DFT results

Crystal	System	Functional	Remark	Result
freestanding Hf0.5Zr0.5O2 membrane with (110) faces and 8 cation layers, derived from the polar oIII polymorph (Pca2_1)	spontaneous polarization along c, Hf/Zr/Hf/Zr plane sequence, top and bottom surfaces each with 2 H2O added per 37 Å²	r²SCAN+rVV10	not checked against measurements; sensitive to the arrangement of H	interlayer spacing between cation layers 1 and 2 (numbered from the surface with the higher vacuum level) 1.599 Å; interlayer spacing between cation layers 2 and 3 (numbered from the surface with the higher vacuum level) 2.038 Å; interlayer spacing between cation layers 3 and 4 (numbered from the surface with the higher vacuum level) 1.599 Å; interlayer spacing between cation layers 4 and 5 (numbered from the surface with the higher vacuum level) 2.047 Å; interlayer spacing between cation layers 5 and 6 (numbered from the surface with the higher vacuum level) 1.597 Å; interlayer spacing between cation layers 6 and 7 (numbered from the surface with the higher vacuum level) 2.043 Å
unsupported (010) nanosheet comprising 6 cationic layers of antipolar Pbca-ZrO2	Miller indices referred to a 10.1 × 5.3 × 5.1 Å cell, 5 H2O adsorbed per 51 Å² surface cell on each side	r²SCAN+rVV10	not checked against measurements	vertical distance from cation layer 1 to cation layer 2, counted from the surface and averaged over the upper and lower faces 2.648 Å; vertical distance from cation layer 2 to cation layer 3, counted from the surface and averaged over the upper and lower faces 2.631 Å; vertical distance from cation layer 3 to cation layer 4, counted from the surface and averaged over the upper and lower faces 2.632 Å
freestanding HfO2 membrane with (110) faces and 8 cation layers, derived from the polar oIII polymorph (Pca2_1)	polar axis: c, adsorbed HF: 3 per face, cell area: 36 Å²	r²SCAN+rVV10	not checked against measurements	vertical distance from cation layer 1 to cation layer 2, counted from the surface and averaged over the upper and lower faces 1.613 Å; vertical distance from cation layer 2 to cation layer 3, counted from the surface and averaged over the upper and lower faces 2.016 Å; vertical distance from cation layer 3 to cation layer 4, counted from the surface and averaged over the upper and lower faces 1.602 Å; vertical distance from cation layer 4 to cation layer 5, counted from the surface and averaged over the upper and lower faces 2.026 Å